crystal & symmetry & method & remark & result \\
\hline
Fm-3m Pd(111) on Fm-3m CaO(100) & - & r2SCAN+rVV10 with HSE06 band edges & this method failed a lab check: a barrier's change between two metals on one substrate & n-type SBH 2.89 eV; p-type SBH 2.42 eV \\
NbRu (111) on top of TaBO4 (110) & - & r2SCAN+rVV10 & - & minimum distance across the interface d_min 2.06 Å; interface dipole potential step ΔV -0.627 eV \\
Ta3AlC2 (0001) on top of AlGaN2 (010) [wurtzite (10-10)] & - & r2SCAN+rVV10 & - & minimum distance across the interface d_min 2.12 Å; interface dipole potential step ΔV 0.629 eV \\
Sr3Fe/a-Al2O3 & - & r2SCAN with HSE06 band edges & a learned potential made the glass; doubtful & p-type SBH 4.98 eV \\
Ti6ZnIn & P-6m2 & DFT-r2SCAN & - & mass density 5.60 g/cm^3; energy relative to the most stable decomposition products 42 meV/atom; E_coh 4.12 eV per atom; density of states at the Fermi energy 0.65 per eV per atom \\
NiAl (110) on top of TaSb2 (20-1), fit 3 & - & r2SCAN+rVV10 & - & ideal work of separation (W_sep) 1.84 J/m2; minimum distance across the interface d_min 2.46 Å; contact potential Vc 0.0263 eV \\
AgI (110)/cubic GaN (110) heterointerface & - & r2SCAN+rVV10 with HSE06 band edges & - & barrier height for holes going from the film to the substrate 0.436 eV; barrier height for electrons going from the substrate to the film -0.292 eV \\
AlB2-type YSi2 (11-20) contact on Ca3BiN (100), fit 3 & - & r2SCAN+rVV10 with HSE06 band edges & this method failed a lab check: a barrier's change between two metals on one substrate & n-type SBH 0.627 eV \\
Hf5Te4 (100) on top of Ca2SiO4 (010) & - & r2SCAN+rVV10 & - & minimum distance across the interface d_min 2.12 Å; interface dipole potential step ΔV 1.71 eV \\
P4/nmm TaMoN(001) on F-43m ZnTe(100) & - & r2SCAN+rVV10 with HSE06 band edges & this method failed a lab check: a barrier's change between two metals on one substrate & n-type SBH 0.486 eV; p-type SBH 1.55 eV \\
Cr(110) on HfO2(001) (tetragonal zirconia structure) & - & r2SCAN+rVV10 with HSE06 band edges & - & n-type SBH 1.76 eV \\
Pm-3m Sc3InN(111) on R3m MoS2(0001) & - & r2SCAN+rVV10 & - & minimum distance across the interface d_min 2.50 Å; interface dipole potential step ΔV -0.839 eV \\
RbIO3 (11-20)/SrTiO3 (110) heterointerface & - & r2SCAN+rVV10 with HSE06 band edges & - & barrier height for holes going from the film to the substrate 0.0993 eV; barrier height for electrons going from the substrate to the film 0.351 eV \\
I-42d ZnGeAs2(101) on F-43m InP(110) & - & r2SCAN+rVV10 with HSE06 band edges & - & barrier height for holes going from the film to the substrate 0.498 eV; barrier height for electrons going from the substrate to the film 0.137 eV \\
P-3m1 PtSe2(0001) on Immm CsS(010) & - & r2SCAN+rVV10 & - & minimum distance across the interface d_min 3.09 Å; interface dipole potential step ΔV 1.36 eV \\
PtCoO2 (0001) on top of Al (111) & - & r2SCAN+rVV10 & - & ideal work of separation (W_sep) 7.04 J/m2; minimum distance across the interface d_min 2.50 Å; contact potential Vc 1.18 eV \\